Crystal & Symmetry & Theory & Remark & Result \\
\hline
Ag6Pd2Pt & C2/m & DFT-HSE06 & doubtful & electronic density of states near the Fermi level (within about 0.2 eV) 0.192 states/eV per atom \\
Ni3PdPt4Ge8 & Cm & DFT-r2SCAN & - & a-axis lattice constant 11.18 angstrom; b lattice parameter 7.200 angstrom; c-axis length 6.055 angstrom \\
SnIn4Te5 & I4/mmm & PET-OMAD-S (machine-learned potential) & - & Hill shear modulus 16.95 GPa; E_VRH 45.09 GPa; c11 65.34 GPa; c12 40.84 GPa; c13 26.21 GPa; c33 80.21 GPa \\
SmKF4 & Pnma & DFT-HSE06 & - & largest local magnetic moment (spin contribution) 4.879 μ_B \\